## TiZrCN (P4/mmm), ε_[100] = +1.5%, uniaxial
DFT (r2SCAN) results
lowest optical phonon at the zone centre (negative if imaginary): 218.7 cm⁻¹

## MnSeO₄ (Cmcm)
DFT-PBEsol results
remark: not the ground state
formation energy: -0.9 eV per atom

## Zr4C3N (R-3m)
DFT-PBEsol results
volume: 13 Å³ per atom

## GaS (gallium sulfide), two-dimensional crystal, +1% in-plane uniaxial strain perpendicular to the shortest lattice vector
DFT-PBE results
energy relative to the unstrained cell: 0.604 meV/atom
uniaxial stress, positive in tension: 0.772 N/m

## RuCoNi₂Si₈ (ruthenium cobalt nickel silicide) (R3m), under +1.5% shear between [11̄00] and [0001]
SevenNet-0 (machine-learned potential) results
energy relative to the unstrained cell: 0.160 meV/atom
shear stress: 0.258 GPa

## PtReSe4 (P3m1)
rev-vdW-DF2 results
density of states within about 0.2 eV of the Fermi level: 0.549 states/eV per atom
spin polarisation near the Fermi level: 77.55 %
largest spin moment on one atom: 0.847 μB

## Hf3ZrSe8 (C2/m), C2/m order
r2SCAN+D3(BJ) results
volume: 25 Å³ per atom

## Zn₃InGaO₆ (zinc indium gallium oxide) (R3m)
PW91 results
hole mass (harmonic mean over directions): 0.917 m_e

## Fe4Co (R-3m), -2.4% biaxial strain in the (0001) plane
PET-MAD-S 1.6 (machine-learned potential) results
volume: 9 Å³ per atom

## ordered InSe₀.₅S₀.₅, two-dimensional crystal
DFT (LDA) results
lowest optical phonon at the zone centre (negative if imaginary): 40.56 cm⁻¹

## C, two-dimensional crystal, uniaxially strained in-plane by +4.8%, normal to a shortest lattice vector, remaining dimensions unchanged
DFT-PBE results
lowest optical phonon at the zone centre (negative if imaginary): 868.1 cm⁻¹

## TaCr5N6 (P-6m2), -3% biaxial strain in the (0001) plane
DFT-PBE results
volume: 8 Å³ per atom